β-Si3N4(0001) with 6.0 Si–H bonds and 6.0 NH groups per nm², recoil ejection of H from the surface, H recoil perpendicular to and away from the surface, site 0.37 Å below the outermost atom, 1 H–N surface bond, cell area 1.50 nm², 0 K by r2SCAN meta-GGA (remark: not checked against measurements) → rigid dissociation energy for loss of neutral H (no atoms relaxed) 4.82 eV
initially bare Mo(110), then modified (added H: 1.2 per nm²), recoil ejection of H from the surface, kick along the outward normal to the H atom, which has 3 H-Mo bonds to the surface and is outermost, 0.84 nm² cell at 0 K by r²SCAN+rVV10 on r²SCAN geometries (remark: the same calculation in r2SCAN missed its lab check on differences between elements' cohesive energies) → rigid dissociation energy for loss of neutral H (no atoms relaxed) 3.19 eV
fluorinated monoclinic HfO2(001) (7.6 bridging F per nm²) after a further 0.9 replacements per nm² of O by 2 F, recoil ejection of HfF3 from the surface, outward normal recoil on the HfF3 moiety as a whole, bridging ligands shared with neighbours included, surface coordination 4 Hf-O/3 F-Hf, Hf 2.30 Å down from the highest atom, 1.06 nm² surface cell, 0 K by RPBE on r²SCAN geometries (remark: not checked against measurements) → rigid separation energy of neutral HfF3 from the surface (no atoms relaxed) 12.69 eV
fluorinated α-Al2O3(0001) with 15.3 bridging F per nm², recoil ejection of AlF3 from the surface, outward normal recoil on the AlF3 moiety as a whole, bridging ligands shared with neighbours included, surface coordination 3 Al-O/3 F-Al, Al 0.84 Å down from the highest atom, 1.37 nm² surface cell, 0 K by r²SCAN+rVV10 on r²SCAN geometries (remark: not checked against measurements) → rigid separation energy of neutral AlF3 from the surface (no atoms relaxed) 9.52 eV